Computed values

Crystal  System  Method  Remark  Highest single-atom nitrogen recoil energy in the target [eV]  Highest single-atom aluminum recoil energy in the target [eV]  Highest single-atom hydrogen recoil energy in the target [eV]
AlN(0001), with NH2 on three in four of the top Al atoms and NH3 on the rest  one impact of a neutral 25 eV Ar atom, incident along the normal, on a line that passes 0.88 Å from H 0.5 Å above the top and 0.77 Å from H 0.3 Å above the top, slab at 0 K  r²SCAN molecular dynamics  the total energy wasn't well conserved; one trajectory, not a mean  4.22  11.03  0.70